Computed values

Crystal; Space group; Case; Theory; Remark; Isotropic ²⁷Al HFCC [MHz]; ²⁷Al dipolar hyperfine coupling b (A_∥ = a_iso + 2b) [MHz]
wurtzite AlN; P6_3mc; Zr(Al)-Ti(Al), charge -1, spin 1/2, about Cs symmetry, nucleus: Al with 4 N at 1.80 to 1.91 Å, 3.19 Å from the atom with the most spin, mean of 2 alike; r2SCAN on HSE06 geometries; "the ground state is unsure; the isotropic part lacks core polarization"; 24.2; 1.53